First-principles data

With rVV10, we obtain for Pt1 Te5 (Cmmm) an E_f of -0.1 eV atom⁻¹.
With PBEsol, we obtain for Au2 In1 Pd1 (Fm-3m) a lowest optical-branch frequency at the BZ center (negative for an imaginary mode) of 93.59 cm^-1.
Calculations on La3CoSn (Pm-3m) with r²SCAN yield a calculated bandgap of 0.0 eV.
With HSE06, we obtain for LuCu4In (F-43m) (+2.4% biaxial strain in the (001) plane) an atomic volume of 16 Å^3/atom.
Calculations on Mg2Sc2Au2AgZn (P-4m2) with PET-MAD-S 1.6 (machine-learned potential) (remark: without LO-TO splitting) yield a maximum zone-center phonon frequency (no LO-TO splitting) of 248 cm^-1.
Calculations on As1 Ba1 Br1 Ca1 (R-3m) with LDA yield an E_f of -1.8 eV atom⁻¹.
With PBEsol, we obtain for Ba1 O9 Si4 (C2) an atomic volume of 11 Å^3/atom.
Calculations on Ag2 Br6 Cd1 Sn1 (R3) (constrained to the Na2CdSnBr6 lattice) with PBEsol yield a mean NN distance of 2.835 Å and an average nearest-neighbor distance at the 6-coordinate Ag site of 2.916 Å.
With r²SCAN, we obtain for Mg1 Nb1 Pt2 (P4/mmm) an atomic volume of 16 Å^3/atom.
Calculations on As2 In7 Sb5 (R3m) with PBEsol yield a lowest optical-branch frequency at the BZ center (negative for an imaginary mode) of 20.14 cm^-1.
Experimentally, unstrained Y2O3 (Ia-3) has a band gap of 5.6 eV (approximate value). Calculations on Y2O3 (C2/m) (on the lattice of Nd2O3) with HSE06 yield a calculated bandgap of 5.5 eV.
Calculations on FeRh4 (I4/m) with PBEsol (remark: not the ground state) yield a magnetization M of 0.6 μB per atom.
Calculations on I6 K2 Sc1 Tl1 (R3) with PET-OMat-S (machine-learned potential) yield an E_f of -1.3 eV atom⁻¹.
Calculations on Ga1 Rh1 S1 (Pmn21) (under uniaxial strain of -2% in the [010] direction) with PBEsol yield a strain energy of 3.548 meV per atom and a σ (uniaxial, tension positive) of -3.550 GPa.
Calculations on Al1 B3 Ga1 N5 (R3m) with vdW-DF-C09 (remark: doubtful: it includes the strain energy of another functional's geometry) yield an E_f of -1.1 eV atom⁻¹.
With revTPSS, we obtain for MgGeS3 (R-3) a me* of 0.51 mₑ.
With PBEsol, we obtain for Au1 Br2 Cl2 K2 (Cmmm) (biaxially strained by -1.5% in the (001) plane) an atomic volume of 30 Å^3/atom.
With HSE06, we obtain for Ga1 Hf4 Si1 (I422) a calculated bandgap of 0.0 eV.
Calculations on As3 Ga3 In1 Sb1 (Amm2) (under an applied pressure of 1 GPa) with PBEsol (remark: without LO-TO splitting) yield a maximum zone-center phonon frequency (no LO-TO splitting) of 254 cm^-1.
Calculations on Ga2 Ge1 Rb2 Si1 (P-6m2) (biaxially strained by +2% in the (0001) plane) with HSE06 yield a lowest optical-branch frequency at the BZ center (negative for an imaginary mode) of 41.83 cm^-1.
Calculations on Na4ZnP2 (R-3m) with PBEsol (remark: doubtful) yield an ε(0) of 10.
With HSE06, we obtain for Ag1 In5 Y1 (P4/mmm) a lowest optical-branch frequency at the BZ center (negative for an imaginary mode) of 49.79 cm^-1.
With optPBE-vdW, we obtain for Ag2 Ga2 Mg2 S5 Se1 (P1) (remark: doubtful) a mh* (harmonic average over directions) of 1.158 mₑ.
With PBEsol, we obtain for Li1 Lu1 S1 Te1 (P3m1) a lowest optical-branch frequency at the BZ center (negative for an imaginary mode) of 85.50 cm^-1, a mean clamped-ion dielectric constant of 6.613, a long-wavelength refractive index n∞ averaged over polarisation directions of 2.572 and a refractive index difference ne − no of -0.527.